Computed values

r²SCAN+rVV10 gives the reaction AlCl3(g) → AlCl2* + Cl* (dissociative adsorption; AlCl2 goes to the N atom and Cl to the Ga atom) at two bonded surface atoms (bare Ga and bare N) on clean GaN(11-20) (1.14 nm² cell) a saddle-point distance R(Al···N) of the bond formed in the reaction of 1.85 Å, a saddle-point distance R(Cl···Ga) of the bond formed in the reaction of 2.17 Å and a TS bond length of the scissile Al-Cl bond of 4.19 Å.